DFT results

* Mg<sub>6</sub>RhIr<sub>2</sub> (space group P-3m1, no. 164), Mössbauer signal from 193Ir nuclei: r2SCAN Ir quadrupole splitting -0.99 mm/s, zz component of the Ir electric-field-gradient tensor in its principal axis system -6.45 ×10²¹ V/m², EFG asymmetry parameter η at the Ir site 0.00
* CsAgCu<sub>2</sub>Br<sub>6</sub> (space group P-1, no. 2): r²SCAN+rVV10 d<sub>NN</sub>(Cu–Br) 2.36 Å, d<sub>NN</sub>(Ag–Br) 2.62 Å, d<sub>NN</sub>(Cs–Br) 3.62 Å
* MnCo<sub>5</sub>Ga<sub>2</sub> (space group I4/mmm, no. 139): r²SCAN + SOC MAE per unit volume 0.11 MJ/m³, anisotropy energy E<sub>ani</sub> 0.010 meV per magnetic atom, anisotropy field B<sub>a</sub> 0.21 T, magnetic hardness parameter √(K/(μ₀M_s²)) 0.28, theoretical maximum energy product 181 kJ/m³
* Y<sub>4</sub>Rh<sub>2</sub>IrCu (space group P4/mmm, no. 123): r2SCAN zz component of the Ir electric-field-gradient tensor in its principal axis system -3.16 ×10²¹ V/m², EFG asymmetry parameter η at the Ir site 0.00, absolute value of the nuclear quadrupole coupling constant of iridium 62.3 MHz, highest NQR transition frequency for Ir 31.1 MHz
* LaO (space group P6<sub>3</sub>/m, no. 176): r²SCAN+rVV10 product of resistivity and electron mean free path along the least favourable axis 115 ×10⁻¹⁶ Ω m²
* Ca<sub>5</sub>Ge<sub>2</sub>P (space group I4/mcm, no. 140): r2SCAN per-atom electron population of the occupied Ge(4s) states 1.6, germanium 4s band centre (filled states only, valence band top at zero) -8.02 eV, per-atom electron population of the occupied Ge(4p) states 4.1, germanium 4p band centre (filled states only, valence band top at zero) -1.72 eV, per-atom electron population of the occupied P(3p) states 4.9, phosphorus 3p band centre (filled states only, valence band top at zero) -2.40 eV
* BiMnO3 (space group C2/c): HSEsol average volume per atom 12.1 Å^3/atom
* Sc<sub>5</sub>IrAl<sub>4</sub> (space group P4/mmm, no. 123), Mössbauer signal from 193Ir nuclei: r2SCAN Ir quadrupole splitting -1.90 mm/s, zz component of the Ir electric-field-gradient tensor in its principal axis system -12.3 ×10²¹ V/m², EFG asymmetry parameter η at the Ir site 0.00
* Sc<sub>2</sub>GeO<sub>5</sub> (space group C2/c, no. 15), n-type carriers: r²SCAN + SOC S (600 K, doping 1e+21 cm⁻³) -95 μV/K
* BaSr2IrO5 (space group Immm): r²SCAN shifted to the HSE06 gap refractive index n (λ = 589 nm) 1.47
* BaAgP<sub>3</sub>O<sub>9</sub> (space group P2<sub>1</sub>2<sub>1</sub>2<sub>1</sub>, no. 19), N on the O site (N<sub>O</sub>), Wyckoff position 4a at (0.08, 0.4, 0.77), chemical potentials most favourable to the defect: r²SCAN with HSE06 band edges (remark: further charges may be stable) formation energy (E<sub>F</sub> = E<sub>g</sub>/2) 1.86 eV
* NZP-type BaZr<sub>4</sub>(PO<sub>4</sub>)<sub>6</sub>, p-type carriers: r²SCAN + SOC (remark: The holes are so heavy that they may hop rather than move in bands, which the calculation assumes) peak relaxation-time-normalized power factor at room temperature 4.5 ×10¹⁰ W/(m K² s), peak relaxation-time-normalized power factor at 600 K 5.3 ×10¹⁰ W/(m K² s), peak relaxation-time-normalized power factor at 900 K 5.9 ×10¹⁰ W/(m K² s)